When monoclinic Ba2O2Te (No. 12) is calculated with rev-vdW-DF2, the formation energy is -1.95 eV/atom.
We ran WC on rhombohedral RbLi2YCl6 (No. 148) (remark: doubtful: it includes the strain energy of another functional's geometry) and found that its formation energy is -2.13 eV/atom.
We ran DFT-PBEsol on trigonal K6O2Se (No. 162) and found that its formation energy is -1.05 eV/atom.
We ran DFT-HSE06 on tetragonal RbLiWO4 (No. 82) and found that its formation energy is -2.27 eV/atom.
We ran DFT (LDA) on Al2Ge2Se3S (Fmm2) and found that its formation energy is -0.54 eV/atom.
When monoclinic ordered GeS0.5Se1.5 (No. 6) is calculated with r2SCAN+D3(BJ), the formation energy is -0.21 eV/atom.
We ran r2SCAN+SOC on rhombohedral B5P3AsSb (No. 160) (remark: doubtful: it includes the strain energy of another functional's geometry) and found that its formation energy is -0.14 eV/atom.
We ran HSE06+D3(BJ) on orthorhombic ordered Al0.25In0.75OCl (No. 42) and found that its formation energy is -1.77 eV/atom.
We ran r2SCAN+D3(BJ)-ATM on monoclinic ordered LiAlSe1.5Te0.5 (No. 5) (remark: doubtful: it includes the strain energy of another functional's geometry) and found that its formation energy is -1.14 eV/atom.
When orthorhombic NiGe2 (No. 58) is calculated with MS-PBEl, the formation energy is -0.18 eV/atom.
We ran DFT-r2SCAN on cubic MgTiIrZn (No. 216) and found that its formation energy is -0.50 eV/atom.
We ran DFT (LDA) on orthorhombic MgSn3O4 (No. 25) and found that its formation energy is -1.61 eV/atom.
We ran MACE-MPA-0 (machine-learned potential) on BaMgGa3 (I-4m2) and found that its formation energy is -0.40 eV/atom.
When tetragonal HfTiMnPt (No. 99) is calculated with OFR2, the formation energy is -0.66 eV/atom.
When tetragonal Li2AuH5 (No. 107) is calculated with DFT-HSE06, the formation energy is -0.10 eV/atom.
When cubic AuCu4Ag (No. 216) is calculated with DFT-HSE06, the formation energy is 0.02 eV/atom.
We ran DFT-HSE06 on orthorhombic CaAg3Zn2 (No. 65) and found that its formation energy is -0.21 eV/atom.
When trigonal MgPb2Se3 (No. 164) is calculated with DFT-HSE06, the formation energy is -0.83 eV/atom.
When orthorhombic ordered Ga0.25In0.5Al0.25N (No. 65) is calculated with WC (remark: doubtful: it includes the strain energy of another functional's geometry), the formation energy is -0.29 eV/atom.
When TiRuCu4 (F-43m) is calculated with r2SCAN-L, the formation energy is -0.03 eV/atom.
When CaRh3Sn2 (P6mm) is calculated with DFT-r2SCAN, the formation energy is -0.61 eV/atom.
We ran optB88-vdW on orthorhombic NiPdAgIn (No. 47) and found that its formation energy is -0.16 eV/atom.
We ran DFT-HSE06 on hexagonal Sc2AlN (No. 194) and found that its formation energy is -1.23 eV/atom.
When trigonal GdSc3In2N6 (No. 156) is calculated with DFT-PBEsol, the formation energy is -1.23 eV/atom.